DFT results

compound, symmetry, case, theory, remark, result
a-IrSi, -, quenched from the melt, DFT (PBEsol), a learned potential made the glass, shortest distance from Ir to the nearest Ir 2.62 Å; shortest distance from Ir to the nearest Si 2.25 Å; shortest distance from Si to the nearest Si 2.44 Å
IrAl, Pm-3m, "randomly distributed Ir vacancies, concentration 6% on the iridium sublattice, 2.8 per 100 sites overall", DFT (PBEsol), -, shortest distance from Ir to the nearest Ir 2.92 Å; shortest distance from Ir to the nearest Al 2.52 Å; shortest distance from Al to the nearest Al 2.71 Å
amorphous Ir35Si65, -, melt-quenched, DFT (PBEsol), a learned potential made the glass, shortest distance from Ir to the nearest Ir 2.69 Å; shortest distance from Ir to the nearest Si 2.26 Å; shortest distance from Si to the nearest Si 2.27 Å